Simulation summary

1. gas-phase reaction In(C5Me5) → In + C5Me5: ωB97M(2)//PBE0-D3(BJ) (remark: not checked against measurements; spin-orbit coupling is treated only roughly) bond dissociation enthalpy, ΔH_298 289.8 kJ mol⁻¹
2. the gas-phase reaction ZnCl(NEtMe) → Zn(NEtMe) + Cl: PBE0-D3(BJ) bond dissociation enthalpy, ΔH_298 443.2 kJ mol⁻¹, entropy of reaction, ΔS_rxn (T = 298 K, P = 1 bar) 134 J/(mol K)
3. the gas-phase reaction ZnFCl → ZnCl + F: r²SCAN-D4//PBE0-D3(BJ) bond dissociation enthalpy, ΔH_298 498.4 kJ mol⁻¹
4. the gas-phase reaction HfMe(OMe)3 → Hf(OMe)3 + Me: ωB97M-V//PBE0-D3(BJ) (remark: not checked against measurements) bond dissociation enthalpy, ΔH_298 327.6 kJ mol⁻¹, ΔG (298 K, 1 bar) 272 kJ mol⁻¹, ΔG (500 K, 1 bar) 233 kJ mol⁻¹, ΔG (700 K, 1 bar) 194 kJ mol⁻¹
5. gas-phase reaction HfH(OMe)3 → HfH(OMe)2 + OMe: r²SCAN-D4//PBE0-D3(BJ) (remark: not checked against measurements) bond dissociation enthalpy, ΔH_298 494.5 kJ mol⁻¹
6. gas-phase reaction Ge(NMe2)3 → Ge(NMe2)2 + NMe2: PBE0-D3(BJ) (remark: not checked against measurements) bond dissociation enthalpy, ΔH_298 104.1 kJ mol⁻¹, entropy of reaction, ΔS_rxn (T = 298 K, P = 1 bar) 180 J/(mol K)
7. gas-phase reaction Zn(OiPr)2 → Zn(OiPr) + OiPr: ωB97M(2)//PBE0-D3(BJ) (remark: not checked against measurements) bond dissociation enthalpy, ΔH_298 364.7 kJ mol⁻¹
8. gas-phase reaction Hf(NMe2)3(SH) → Hf(NMe2)3 + SH: r²SCAN-D4//PBE0-D3(BJ) (remark: not checked against measurements) bond dissociation enthalpy, ΔH_298 412.9 kJ mol⁻¹
9. gas-phase reaction NbI5 → NbI4 + I: PBE0-D3(BJ) (remark: not checked against measurements) bond dissociation enthalpy, ΔH_298 133.0 kJ mol⁻¹, entropy of reaction, ΔS_rxn (T = 298 K, P = 1 bar) 141 J/(mol K)
10. gas-phase reaction VEtCl3 → VCl3 + Et: r²SCAN-D4//PBE0-D3(BJ) bond dissociation enthalpy, ΔH_298 178.2 kJ mol⁻¹
11. gas-phase reaction Nb(NtBu)Me3 → Nb(NtBu)Me2 + Me: ωB97M(2)//PBE0-D3(BJ) (remark: not checked against measurements) bond dissociation enthalpy, ΔH_298 308.6 kJ mol⁻¹
12. gas-phase reaction SrI2 → SrI + I: ωB97M(2)//PBE0-D3(BJ) (remark: not checked against measurements) bond dissociation enthalpy, ΔH_298 342.2 kJ mol⁻¹
13. gas-phase reaction Zr(SiH3)(NMe2)3 → Zr(SiH3)(NMe2)2 + NMe2: r²SCAN-D4//PBE0-D3(BJ) (remark: not checked against measurements) bond dissociation enthalpy, ΔH_298 369.0 kJ mol⁻¹
14. the gas-phase reaction PH2(vinyl) → PH2 + vinyl: ωB97M(2)//PBE0-D3(BJ) (remark: not checked against measurements) bond dissociation enthalpy, ΔH_298 345.3 kJ mol⁻¹
15. gas-phase reaction RuF2 → RuF + F: r²SCAN-D4//PBE0-D3(BJ) (remark: not checked against measurements; spin-orbit coupling is treated only roughly) bond dissociation enthalpy, ΔH_298 540.1 kJ mol⁻¹
16. gas-phase reaction Ti(nPr)Cl3 → TiCl3 + nPr: CCSD(T)//PBE0-D3(BJ) bond dissociation enthalpy, ΔH_298 222.9 kJ mol⁻¹